First-principles data

1. orthorhombic GaZn₃Cu in Cmcm: HISS mean density of states in a window of roughly ±0.2 eV centred on EF 0.163 states/eV per atom
2. AgCu2Al in P4mm: r2SCAN mean density of states in a window of roughly ±0.2 eV centred on EF 0.264 states/eV per atom, mean Fermi speed 10.78 10⁵ m/s
3. tetragonal La₂CaO₂ (100) surface in I4/mmm, d_slab = 8.2 Å: r2SCAN (remark: doubtful) mean density of states in a window of roughly ±0.2 eV centred on EF 0.689 states/eV per atom
4. orthorhombic CoZrMg in Cmcm: PBEsol mean density of states in a window of roughly ±0.2 eV centred on EF 0.701 states/eV per atom, arithmetic mean of the Voigt and Reuss shear moduli 36.08 GPa, Young's modulus (Voigt–Reuss–Hill average) 93.26 GPa, νH 0.292, speed of sound (longitudinal, polycrystalline) 4.792 km s⁻¹, polycrystalline shear wave velocity 2.595 km s⁻¹
5. orthorhombic NiTiHfSi₃ in Amm2: HSE06 mean density of states in a window of roughly ±0.2 eV centred on EF 0.432 states/eV per atom
6. SrCa2Zn2, (100) film, about 9 Å thick (on the ordered crystal's own axes), with Ba for the outermost Ca: HSE06 (remark: doubtful) mean density of states in a window of roughly ±0.2 eV centred on EF 0.762 states/eV per atom
7. LiMoOsAl in F-43m, (110) surface, 10.6 Å film: MS-PBEl mean density of states in a window of roughly ±0.2 eV centred on EF 0.617 states/eV per atom
8. Y3NiAl3Ge2 in P-62m, (10-10) surface, 17.9 Å film: PBEsol mean density of states in a window of roughly ±0.2 eV centred on EF 0.444 states/eV per atom
9. cubic AuMgSb in F-43m: r²SCAN+D3(BJ) mean density of states in a window of roughly ±0.2 eV centred on EF 0.134 states/eV per atom
10. orthorhombic Ag₃Au₃Mg₂ (010) surface in Immm, d_slab = 9.6 Å: HSE06 (remark: doubtful) mean density of states in a window of roughly ±0.2 eV centred on EF 0.263 states/eV per atom
11. tetragonal Nb₃Ta₂Zr (110) surface in P4/mmm, d_slab = 9.3 Å: AM05 mean density of states in a window of roughly ±0.2 eV centred on EF 1.411 states/eV per atom
12. TaAlB in Cmcm, (001) surface, 6.2 Å film: HSE06 mean density of states in a window of roughly ±0.2 eV centred on EF 0.293 states/eV per atom